[PET-OMat-S (machine-learned potential)] Ti3C (#71): enthalpy of formation = -0.45 eV per atom
[hybrid DFT (HSE06)] TiSiO4 (titanium orthosilicate) (#113), neutral antisite titanium on the silicon sublattice (TiSi), 48-atom supercell: average outward movement of the atoms coordinating the defect site = 0.122 Å, largest host-atom relaxation distance = 0.151 Å
[DD-r2SCANH] In3P2As (#115), iron dopant on an indium site (FeIn) (site 2 of 3), substituted fraction x = 1/24 (remark: doubtful: the run may have ended in a false, metastable or unconverged electronic or spin state): total spin moment per cell = 3 μB, largest atomic spin magnetic moment = 3.145 μB
[hybrid DFT (HSE06)] InCu6Si (#25), neutral hydrogen in an interstitial position (H_{i}), 32-atom supercell: DOS within ~0.4 eV of EF = 0.212 states/eV per atom
[r2SCAN+SOC] Nb4Ta16C15S (#8): DOS within ~0.4 eV of EF = 0.337 states/eV per atom
[hybrid DFT (HSE06)] Hg4S2SeTe (#121), neutral missing sulfur atom (VS), 32-atom supercell: theoretical width of the largest electronic gap close to EF = 0.861 eV, theoretical occupied-unoccupied gap = 0.861 eV
[rVV10] Sc8As3PSe4 (#166): DOS within ~0.4 eV of EF = 0.433 states/eV per atom
[DFT (r2SCAN)] Y6GeTe3Se2 (#12): DOS within ~0.4 eV of EF = 0.395 states/eV per atom
[hybrid DFT (HSE06)] TaZr2SiC4(11-20) (#156), t_film = 6.8 Å: electron affinity (EA) = 3.06 eV
[DFT (r2SCAN)] Pb3Mg2S4Se (#166): mean atomic volume = 23.5 Å3/atom
[DD-PBE0] MoV2TiO10 (#75), neutral missing oxygen atom (Va_{O}) (next to 1 Mo and 1 V), 28-atom supercell (remark: doubtful: differences from other cells or methods may come from unequal k-meshes, smearings or other settings): largest atomic spin magnetic moment = 0.724 μB
[DFT-PBEsol] SnFeAg2Se4 (#31), lead dopant on a tin site (PbSn), substituted fraction x = 1/4: theoretical occupied-unoccupied gap = 0.000 eV
[hybrid DFT (HSE06)] Ag2HgSiSe4 (I-42m), (100) surface, 14.6 Å film: mean distance to the closest neighbouring atom = 2.395 Å, height difference between the highest and lowest nuclei in the film = 14.91 Å, min. internuclear distance = 2.224 Å
[r2SCAN+SOC] Pt2IrNb3(110) (#123), t_film = 7.9 Å (remark: doubtful: it includes the strain energy of another functional's geometry): surface energy per unit area = 2.69 J/m2
[hybrid DFT (HSE06)] BiRhBaO6 (#149), neutral missing oxygen atom (VO), supercell size: 27 atoms, reference: pure elements (remark: doubtful: it includes the strain energy of another functional's geometry): E_form = 0.84 eV
[hybrid DFT (HSE06)] Nb2ZrC3(010) (#71), t_film = 9.0 Å: DOS within ~0.2 eV of EF = 0.196 states/eV per atom